{"formula": "AbA-BcB-CaC-AbA-BcB-CaC stacked 6-layer MoSe2", "case": "sites lettered from the bottom, anions in capitals", "xc": "rev-vdW-DF2 with spin-orbit coupling", "remark": "not checked against measurements", "average electrostatic potential at the atoms of layer 2 relative to those of layer 1 (layers numbered from the bottom) [mV]": -43.8, "average electrostatic potential at the atoms of layer 3 relative to those of layer 2 (layers numbered from the bottom) [mV]": -54.9, "average electrostatic potential at the atoms of layer 4 relative to those of layer 3 (layers numbered from the bottom) [mV]": -54.8, "average electrostatic potential at the atoms of layer 5 relative to those of layer 4 (layers numbered from the bottom) [mV]": -54.8, "average electrostatic potential at the atoms of layer 6 relative to those of layer 5 (layers numbered from the bottom) [mV]": -63.3}
{"formula": "5-layer WS2 with AbA BcB AbA CaC AcA stacking", "case": "sites lettered from the bottom, anions in capitals", "xc": "optB86b-vdW", "remark": "not checked against measurements", "average electrostatic potential at the atoms of layer 2 relative to those of layer 1 (layers numbered from the bottom) [mV]": -48.7, "average electrostatic potential at the atoms of layer 3 relative to those of layer 2 (layers numbered from the bottom) [mV]": 56.8, "average electrostatic potential at the atoms of layer 4 relative to those of layer 3 (layers numbered from the bottom) [mV]": 56.9, "average electrostatic potential at the atoms of layer 5 relative to those of layer 4 (layers numbered from the bottom) [mV]": -7.4}
{"formula": "4-layer stack of BN in Ab Ca Ab Bc stacking", "case": "sites lettered from the bottom, anions in capitals", "xc": "rev-vdW-DF2", "remark": "not checked against measurements", "average electrostatic potential at the atoms of layer 2 relative to those of layer 1 (layers numbered from the bottom) [mV]": -103.1, "average electrostatic potential at the atoms of layer 3 relative to those of layer 2 (layers numbered from the bottom) [mV]": 136.3, "average electrostatic potential at the atoms of layer 4 relative to those of layer 3 (layers numbered from the bottom) [mV]": 108.1}
{"formula": "4-layer stack of H-MoTe2 in AbA BcB AbA BaB stacking", "case": "sites lettered from the bottom, anions in capitals", "xc": "optB86b-vdW", "remark": "not checked against measurements", "average electrostatic potential at the atoms of layer 2 relative to those of layer 1 (layers numbered from the bottom) [mV]": -42.4, "average electrostatic potential at the atoms of layer 3 relative to those of layer 2 (layers numbered from the bottom) [mV]": 51.1, "average electrostatic potential at the atoms of layer 4 relative to those of layer 3 (layers numbered from the bottom) [mV]": -7.2}
{"formula": "a 5-layer stack of MoS2 in AbA BcB CbC AcA CbC stacking", "case": "sites lettered from the bottom, anions in capitals", "xc": "HSE06 on r2SCAN+rVV10 geometries", "remark": "not checked against measurements", "average electrostatic potential at the atoms of layer 2 relative to those of layer 1 (layers numbered from the bottom) [mV]": -43.7, "average electrostatic potential at the atoms of layer 3 relative to those of layer 2 (layers numbered from the bottom) [mV]": 0.2, "average electrostatic potential at the atoms of layer 4 relative to those of layer 3 (layers numbered from the bottom) [mV]": 51.1, "average electrostatic potential at the atoms of layer 5 relative to those of layer 4 (layers numbered from the bottom) [mV]": -56.4}
{"formula": "5-layer stack of WSe2 in AbA CaC AbA BcB CaC stacking", "case": "sites lettered from the bottom, anions in capitals", "xc": "HSE06 on r2SCAN+rVV10 geometries", "remark": "not checked against measurements", "average electrostatic potential at the atoms of layer 2 relative to those of layer 1 (layers numbered from the bottom) [mV]": 51.5, "average electrostatic potential at the atoms of layer 3 relative to those of layer 2 (layers numbered from the bottom) [mV]": -45.1, "average electrostatic potential at the atoms of layer 4 relative to those of layer 3 (layers numbered from the bottom) [mV]": -46.4, "average electrostatic potential at the atoms of layer 5 relative to those of layer 4 (layers numbered from the bottom) [mV]": -52.5}
{"formula": "4-layer stack of InSe in AbbA BccB AbbA BaaB stacking", "case": "sites lettered from the bottom, anions in capitals", "xc": "rev-vdW-DF2", "remark": "not checked against measurements", "average electrostatic potential at the atoms of layer 2 relative to those of layer 1 (layers numbered from the bottom) [mV]": 9.7, "average electrostatic potential at the atoms of layer 3 relative to those of layer 2 (layers numbered from the bottom) [mV]": 8.8, "average electrostatic potential at the atoms of layer 4 relative to those of layer 3 (layers numbered from the bottom) [mV]": -22.4}
{"formula": "3-layer stack of α-In2Se3 (fourfold side down) in AbBcA BaAcB AbBcA stacking", "case": "sites lettered from the bottom, anions in capitals", "xc": "rev-vdW-DF2", "remark": "not checked against measurements; rough, as the gap is nearly or fully closed", "average electrostatic potential at the atoms of layer 2 relative to those of layer 1 (layers numbered from the bottom) [mV]": -641.1, "average electrostatic potential at the atoms of layer 3 relative to those of layer 2 (layers numbered from the bottom) [mV]": -598.3}